Calculated properties

1. 1T-HfS2 (monolayer, free-standing), defect: Sn adatom: rev-vdW-DF2 (remark: depends on the cell's size; a carrier spreads over the cell; not checked against measurements) formation energy when neutral (from α-Sn) 0.94 eV
2. Ta_S point defect in suspended monolayer 2H-MoS2: r²SCAN+rVV10 (remark: not checked against measurements) formation energy when neutral (from bcc Ta and α-S) 4.97 eV
3. Zr_Mo + H adatom pair in a suspended 2H-MoTe2 monolayer: rev-vdW-DF2 (remark: the same atoms are lower as another defect; not checked against measurements) formation energy when neutral (from hcp Zr, H2 gas and bcc Mo) -0.46 eV
4. adsorbed titanium atom on freestanding single-layer WSe2 (2H phase) under a biaxial tensile strain of 4%: rev-vdW-DF2 (remark: depends on the cell's size; the same atoms are lower as another defect; not checked against measurements) formation energy when neutral (from hcp Ti) 3.29 eV
5. Ga on Mo's site in free-standing monolayer 2H-MoSe2: hybrid DFT (HSE06) (remark: not checked against measurements) formation energy when neutral (from solid Ga and bcc Mo) 4.14 eV